Calculated properties

[PET-OMat-S (machine-learned potential)] Sc2IrPd3Si4 (space group P-4m2), neutral Ir vacancy defect, 40-atom cell, from the pure elements: E_f = 2.40 eV